We ran r2SCAN meta-GGA on Be on Hf's site at the I2 stacking fault on (0001) in Hf (P63/mmc) and found that its distance from Be to its nearest atom (on the site nearest the fault plane) is 3.079 Å, its distance from Be to its nearest atom (far from the fault) is 3.048 Å and its relaxation volume (far from the fault) is -11.6 Å³.
When an Be atom inserted into amorphous Al₂O₃ (charge state +2, averaged over the lowest-energy site in each cell) is calculated with r2SCAN meta-GGA (remark: this method missed its lab check; a learned potential made the glass), the distance from Be to its nearest atom is 1.55 Å.